Simulation summary

Formula & System & Method & Remark & Result \\
\hline
SnO2 (P42/mnm) with Ta on 4.17% of the Sn sites (1.1×10²¹ cm⁻³) & periodic array of neutral dopants, at the undoped r2SCAN lattice, no spin-orbit coupling & LAK on r²SCAN geometries & the same calculation in HSE06 missed its lab check & cc component of the optical mass tensor for undoped host bands rigidly filled to the same electron density 0.358 m₀; Drude effective mass transverse to the c axis of the dopant-free host with the same number of electrons in rigid bands 0.439 m₀ \\
Si3Ge (P-4m2) containing 1.5×10²¹ In atoms/cm³ in place of 12.5% of the Ge atoms & ordered alloy, periodic array of neutral dopants, at the undoped r2SCAN lattice, no spin-orbit coupling & TASK on r²SCAN geometries & the same calculation in HSE06 missed its lab check & m*_opt along c (rigid-band model of the undoped host at the same hole density) 0.344 m₀; hole optical effective mass perpendicular to c from the rigid bands of the pristine host at equal carrier density 0.343 m₀ \\
P-doped Si3Ge (P-4m2, 0.694% of Si sites substituted, 2.5×10²⁰ cm⁻³) & ordered alloy, periodic array of neutral dopants, site beside 4 Si, at the undoped r2SCAN lattice, site symmetry -42m, no spin-orbit coupling & LAK on r²SCAN geometries & the same calculation in HSE06 missed its lab check; another form is close in energy, and other methods may prefer it & cc component of the optical mass tensor for undoped host bands rigidly filled to the same electron density 0.359 m₀; Drude effective mass transverse to the c axis of the dopant-free host with the same number of electrons in rigid bands 0.515 m₀ \\
hexagonal 2H-WS2 (P63/mmc) with W sites 4.17% occupied by Ta (7.7×10²⁰ dopants/cm³) & bulk layered crystal, periodic array of neutral dopants, at the undoped r2SCAN+rVV10 lattice, no spin-orbit coupling & HSE06 on r²SCAN+rVV10 geometries & this method missed its lab check & m*_opt along c (rigid-band model of the undoped host at the same hole density) 0.889 m₀; hole optical effective mass perpendicular to c from the rigid bands of the pristine host at equal carrier density 0.682 m₀ \\
P-4m2 phase of Si3Ge with 1.5×10²¹ phosphorus atoms per cubic centimeter filling 12.5% of the germanium lattice positions & ordered alloy, periodic array of neutral dopants, at the undoped r2SCAN lattice, no spin-orbit coupling & TASK on r²SCAN geometries & the same calculation in HSE06 missed its lab check & cc component of the optical mass tensor for undoped host bands rigidly filled to the same electron density 0.487 m₀; Drude effective mass transverse to the c axis of the dopant-free host with the same number of electrons in rigid bands 0.438 m₀ \\
heavily gallium-doped ZnO (P63mc, 6.25% of the zinc replaced, 2.6×10²¹ dopant atoms/cm³) & periodic array of neutral dopants, at the undoped r2SCAN lattice, no spin-orbit coupling & HSE06 on r²SCAN geometries & this method missed its lab check & cc component of the optical mass tensor for undoped host bands rigidly filled to the same electron density 0.538 m₀; Drude effective mass transverse to the c axis of the dopant-free host with the same number of electrons in rigid bands 0.557 m₀ \\
Si3Ge (P-4m2) containing 1.5×10²¹ Te atoms/cm³ in place of 12.5% of the Ge atoms & ordered alloy, periodic array of neutral dopants, at the undoped r2SCAN lattice, no spin-orbit coupling & DFT (r2SCAN) & the same calculation in HSE06 missed its lab check & cc component of the optical mass tensor for undoped host bands rigidly filled to the same electron density 0.508 m₀; Drude effective mass transverse to the c axis of the dopant-free host with the same number of electrons in rigid bands 0.429 m₀ \\
Si3Ge (P-4m2) doped with indium to 2.5×10²⁰ cm⁻³ (2.08% of the germanium sites) & ordered alloy, periodic array of neutral dopants, at the undoped r2SCAN lattice, no spin-orbit coupling & DFT (r2SCAN) & the same calculation in HSE06 missed its lab check & m*_opt along c (rigid-band model of the undoped host at the same hole density) 0.314 m₀; hole optical effective mass perpendicular to c from the rigid bands of the pristine host at equal carrier density 0.319 m₀ \\